SnPtS [P2$_{1}$3, No. 198] by r²SCAN → incompressibility 124 GPa
AuTl2AsBr6 [P1] by HSE06 → theoretical electronic band gap 2.5 eV
BaSb$_{2}$O$_{6}$ [Fddd, No. 70] by r²SCAN → electron effective mass m$_{e}$* along the c direction 0.41 m0, effective electron mass in the a direction 0.45 m0, electron m* (∥ b) 0.46 m0
SnPu$_{3}$K$_{3}$S$_{8}$ [R$\bar{3}$m, No. 166] by r2SCAN+rVV10 → plasma frequency 1.04 eV, Fermi velocity v$_{F}$ (rms) 1.34 ×10⁵ m/s, ρ$_{0λ}$ product 165 ×10⁻¹⁶ Ω m², smallest intraband plasma frequency 0.24 eV, max. plasma freq. 1.26 eV, ρλ product along the best axis 114 ×10⁻¹⁶ Ω m²
GaPdCaGe$_{2}$ [I4mm, No. 107] by r²SCAN → average atomic basin volume of calcium from Bader analysis 14.6 Å³, average atomic basin volume of palladium from Bader analysis 22.7 Å³, average atomic basin volume of gallium from Bader analysis 19.4 Å³, average atomic basin volume of germanium from Bader analysis 21.1 Å³
Cr$_{3}$SCl$_{7}$ [P3m1, No. 156] by r2SCAN+U+rVV10 shifted to the HSE06 gap → photon energy at which the direct absorption coefficient reaches 1 μm⁻¹ 3.33 eV, theoretical optical absorption onset relative to E$_{g}$ 0.14 eV, photon energy at which the direct absorption coefficient reaches 10 μm⁻¹ 3.41 eV, 589 nm absorption coefficient due to k-conserving transitions 0.00 per μm, limiting efficiency of a 0.5-micrometre-thick solar cell based on the direct absorption spectrum 2.0 %
Pt$_{9}$Fe$_{2}$Nb [P4/mmm, No. 123] by r²SCAN → distance between the nearest iron and platinum atoms 2.70 Å, shortest Pt–Pt distance 2.76 Å, distance between the nearest niobium and platinum atoms 2.77 Å
KWO$_{8}$P$_{2}$ [P2$_{1}$/c, No. 14] by r2SCAN+U → average spin moment per W atom including induced moments 1 Bohr magnetons